Computed values

Compound	Space group	System	Method	Remark	Result
β-Si3N4(0001) with 6.0 F and 6.0 NH per nm², after adsorbing 5.3 HF per nm²	-	removal of one surface atom as NH3(g), 1.50 nm² cell	RPBE//r2SCAN+rVV10	not checked against measurements; a rebuilt layer, which a real surface needn't reach; an upper bound	removal energy (at the easiest site found, with any ligands taken from the surface) 0.56 eV
Te on S's site in free-standing monolayer 1T-HfS2	-	-	HSE06	one charge is never the lowest in HSE06 (negative U); such values missed their lab check	transition level above valence band (+2/+1) 0.19 eV; transition level below conduction band (+2/+1) 1.99 eV; transition level relative to the vacuum level (+2/+1) -6.86 eV
amorphous SiO2 with 4.1 OH per nm²	-	inhibitor layer of pyridine (bound by pyridine → pyridine*), 1.45 nm² cell, 0.7 molecules per nm²	r2SCAN+rVV10	one patch of a glass that a learned potential made; the slab has a lower form; this layer may not form	highest occupied level of the slab (relative to vacuum) -7.41 eV; lowest unoccupied level of the slab (relative to vacuum) -2.36 eV
Si0.5Ge0.5(100)-(2×1), with one H on each dimer atom	-	band of the Si-H stretch of SiH bonded to three Ge (one mode per cell) at the reacting site after the step Si-H* + Hf(NMe2)4 → Si-Hf(NMe2)3* + HNMe2, 1.2 nm² cell	GGA-PBEsol	one random arrangement of the alloy; the product may have lower forms	mean length of the stretching bonds 1.511 Å
a-InGaZnO4 at a low density of 4.75 g/cm³	-	Ga atom (neighbours O at 1.86, 1.89, 1.92, 1.97 and 2.05 Å; nearest metal Ga at 2.75 Å; 4.2 Å from the defect) at interstitial H (charge 0; as H on metal; nearest metals Zn at 1.6 Å, Ga at 3.5 Å, Ga at 4.1 Å, Ga at 4.2 Å and In at 4.4 Å)	HSE06 on r2SCAN geometries	a learned potential made the glass; this method's Ga and In couplings were 30 to 70% too small in two measured radicals; the isotropic part lacks core polarization; this form is never the stable one in HSE06	isotropic ⁶⁹Ga hyperfine coupling -28.6 MHz; principal ⁶⁹Ga hyperfine value (smallest in size) -26.9 MHz; principal ⁶⁹Ga hyperfine value (middle in size) -29.3 MHz; principal ⁶⁹Ga hyperfine value (largest in size) -29.7 MHz
transition state of the gas-phase oxidative addition CoCp(CO) + HI → CoHCpI(CO)	-	on the triplet surface	ωB97X-D3(BJ)	-	magnitude of the imaginary frequency 218 cm-1; total Hirshfeld charge on the first reactant's atoms 0.16 e; net spin population on the first reactant's atoms 2.00
amorphous Al2O3 with 7.2 OH per nm²	-	S atom (in a molecule with no bond to the surface; bonded to 2 C) of intact adsorbed thiophene, coverage 0.90 per nm²	r2SCAN+rVV10	one small patch, and a learned potential made the glass; the surface is metastable, as it has a lower form; a bond of the surface opens	bond length S-C 1.71 Å; height above the adsorbate-free surface's top heavy atom 0.5 Å
freestanding (011)-oriented monoclinic ZrO2 (P21/c) thin film with a thickness of 8 cation layers	-	εxx = εyy = +1.5%, clean slab	PBEsol in Quantum ESPRESSO on r2SCAN+rVV10 geometries	not checked against measurements	surface energy (mean of both faces, relative to the equally strained crystal) 1.4 J/m2
MFM capacitor at V = 0 (film: Pca21 Hf0.5Zr0.5O2 (001), both electrodes: TiN (111) with Ti termination)	-	8 cation planes thick, ordered alloy, rock-salt TiN strained to fit the film, abrupt single-domain model, polarization counted from cubic fluorite, polarized from bottom to top, with one O vacancy between cation planes 6 and 7 from the bottom, on a site that is threefold in the bulk, one per 79 Å², neutral cell, planes counted from the interface that the polarization points away from	r2SCAN+rVV10	not checked against measurements; the film became distorted at an interface	out-of-plane polar cation-anion offset in cation plane 2 0.26 Å; out-of-plane polar cation-anion offset in cation plane 3 0.27 Å; out-of-plane polar cation-anion offset in cation plane 4 0.27 Å; out-of-plane polar cation-anion offset in cation plane 5 0.27 Å; out-of-plane polar cation-anion offset in cation plane 6 0.27 Å; out-of-plane polar cation-anion offset in cation plane 7 0.17 Å
gas-phase dissociative ionization e⁻ + TeCl(NEtMe) → TeCl + NEtMe⁺ (rearranged) + 2 e⁻	-	-	PBE0-D3(BJ)//ωB97X-D3(BJ)	not checked against measurements	thermochemical threshold energy at 0 K 7.17 eV
H2S on unpassivated hexagonal La2O3(0001)	-	coverage 0.83 per nm², reacted: split into SH (on La) and H (on O), 1 S-H bond opened	ωB97M-V//r2SCAN+rVV10	not checked against measurements; other products may be lower	reactive adsorption energy from the gas (negative if exothermic) -1.30 eV
otherwise clean GaN(10-10), with one Al atom in the nearest like top site that isn't bonded to the site	-	reaction CH3* + H* → CH4(g) (recombinative desorption) at two bonded surface atoms (Ga-CH3 and N-H), in-plane supercell area 1.32 nm²	r2SCAN+rVV10	this method missed its lab check on barriers	activation barrier 2.40 eV; reverse barrier (from the adsorbed products) 1.00 eV
SiH2(NEt2)2 adsorbed on bare anatase TiO2(101)	-	0.52 intact molecules per nm²	rev-vdW-DF2//r2SCAN+rVV10	not checked against measurements; partly dissociated, with a bond stretched by over 18%; at best metastable, as a reacted form is lower in r2SCAN+rVV10	adsorption energy (negative if bound) -0.95 eV
RhSiTi	Pnma	relaxed using the r2SCAN functional, b the shortest axis and c the longest	PBEsol + Boltzmann transport with a constant mean free path	the same calculation in r2SCAN missed its lab check; a component's sign depends on the scattering that is assumed	ordinary weak-field Hall coefficient at 295 K (negative if electron-like) (field along a) -0.379 ×10⁻¹⁰ m³/C; ordinary weak-field Hall coefficient at 295 K (negative if electron-like) (field along b) 2.28 ×10⁻¹⁰ m³/C; ordinary weak-field Hall coefficient at 295 K (negative if electron-like) (field along c) 0.551 ×10⁻¹⁰ m³/C; ordinary weak-field Hall coefficient at 295 K (negative if electron-like) (averaged over directions) 0.819 ×10⁻¹⁰ m³/C
the gas-phase reaction ZrMe4 + NH3 → ZrMe3(NH2) + CH4	-	-	transition-state theory on r2SCAN-D4//PBE0-D3(BJ)	not checked against measurements; the barrier from the reactants' complex may be much higher	log10 of the rate per molecule in s⁻¹ under 100 Pa of the co-reactant (200 °C) 0.6; log10 of the rate per molecule in s⁻¹ under 100 Pa of the co-reactant (300 °C) 1.1; log10 of the rate per molecule in s⁻¹ under 100 Pa of the co-reactant (400 °C) 1.5
isolated neutral Cu–Kr atom pair	-	energies in the center-of-mass system, collision at zero impact parameter, lowest state found	scalar-relativistic MP2	not checked against measurements	distance of closest approach (at 1000 eV) 0.589 Å; distance of closest approach (at 3000 eV) 0.409 Å
reaction Al(C2H5)(EtCp)* → Al(C2H5)* + (EtCp)* on Al-terminated RuAl(100)	-	-	harmonic transition-state theory on r2SCAN+rVV10//rev-vdW-DF2	the same calculation in rev-vdW-DF2 missed its lab check on barriers	log10 of the forward rate constant in s⁻¹ (200 °C) 6.2; log10 of the forward rate constant in s⁻¹ (300 °C) 7.6; log10 of the forward rate constant in s⁻¹ (400 °C) 8.5; log10 of the backward rate constant in s⁻¹ (300 °C, per site at unit coverages) 10.5
elementary step *Al(CH3)2 + *WOF4 → *Al(CH3)2F + *WOF3 on the W(110) surface	-	-	harmonic transition-state theory on r2SCAN+rVV10//rev-vdW-DF2	the same calculation in rev-vdW-DF2 missed its lab check on barriers; a bond is so stretched that an adsorbate may be little more than its pieces; only an estimate, as no saddle converged	log10 of the backward rate constant in s⁻¹ (300 °C, per site at unit coverages) 0.7
CH3C(CH)CH adsorbed on Si-terminated Mo3Si(110)	-	-	r2SCAN+rVV10//rev-vdW-DF2	the same calculation in rev-vdW-DF2 missed its lab check	formation energy (against CH4(g) and H2(g)) 3.67 eV
clean m-HfO2(-111)	-	intact adsorbed NH3, adsorbed at an areal density of 0.76/nm²	r2SCAN on r2SCAN+rVV10 geometries	-	shift of the vacuum level by the adsorbate (relative to the adsorbate-free surface) -0.60 eV
amorphous InGaZnO_x (In/Ga/Zn molar ratio 4/2/3)	-	Zn atom (bonded to 4 O; 2.99 Å from the defect) at interstitial H (charge -1; as H on metal; nearest metals Ga at 1.6 Å, Zn at 2.0 Å, In at 2.7 Å, Zn at 3.0 Å and Zn at 3.3 Å)	r²SCAN	not checked against measurements; a learned potential made the glass; usually not the lowest form at this charge; without the cell's charged background, about 0.2 eV higher per unit of positive charge; with the core hole its sign may differ	initial-state Zn 1s binding-energy shift (relative to its element's mean in the defect-free film) 0.08 eV; initial-state Zn 1s binding-energy shift (relative to the same atom without the defect) -0.44 eV
Cu(111) with adsorbed SiI2	-	-	rev-vdW-DF2	some starts fell apart, so it may be short-lived	shortest bond from adsorbate I to surface Cu 2.70 Å; shortest bond from adsorbate Si to surface Cu 2.31 Å; longest I-Si bond length within the adsorbate 2.68 Å
amorphous In-Ga-Zn oxide (In:Ga:Zn = 1:4:1)	-	Ga atom (bonded to 4 O; 2.88 Å from the defect) at an O vacancy (charge +2; the missing O was bonded to 3 Ga; nearest metals Ga at 2.0 Å, Ga at 2.1 Å, Ga at 2.2 Å, Ga at 2.9 Å and Ga at 3.5 Å)	r²SCAN	such values missed their lab check; a learned potential made the glass; includes a lasting rearrangement of the glass; the sign means little, as η is near 1	quadrupole coupling C_Q of ⁷¹Ga 12.9 MHz; field-gradient asymmetry η 1
layered hexagonal AlN alloyed with In (8.33% of the cation sublattice), flat layers imposed	-	lattice-matched in plane to wurtzite (0001), biaxially strained by -2%, one SQS supercell (Al44In4N48)	GGA-PBEsol	not checked against measurements	lattice constant a 3.083 Å; lattice constant c 4.659 Å